Simulation summary

PBEsol run on HgCd4STe4 (R3m), +1.6% biaxial strain in the (0001) plane (remark: without LO-TO splitting) finished: highest phonon wavenumber at q = 0 (without LO–TO splitting) = 261 1/cm